Simulation summary

* an O vacancy near the interface of Al2O3 on As-terminated In0.5Ga0.5As(001), 1.8 Å into the amorphous Al2O3 from interface 1, the upper As-terminated (001) face of In0.5Ga0.5As against Al2O3, at a site bonded to 4 Al: hybrid DFT (HSE06) (remark: one site in one model; one charge is only metastable; the glass itself may hold the carrier; this method missed its lab check; includes rebonding) vertical charge transition level above the In₀.₅Ga₀.₅As VBM (charge -1 → 0) -0.15 eV, lattice relaxation energy following the vertical -1 → 0 transition 1.38 eV, configuration coordinate displacement ΔQ for the 0/-1 transition 9.1 amu^½ Å